DFT results

Task: estimate the HSE result for Mg5Y3 [I4/mmm] (cell parameters taken from Mg5Sc3).
Answer: calculated band gap 0.00 eV

Task: estimate the r²SCAN result for TaRhPtPd [I-4m2].
Answer: calculated band gap 0.00 eV

Q: What does HSE give for FrRbAg2Te2 [P-3m1] (cell parameters taken from FrKAg2Te2)?
A: The calculated band gap is 1.30 eV.

Q: What does SCAN give for TaGe2 [I4/mmm] (cell parameters taken from MoGe2)?
A: The calculated band gap is 0.00 eV.
Measurements on unstrained TaGe2 (C40, P6222) find a band gap of 0 eV (a metal, no gap).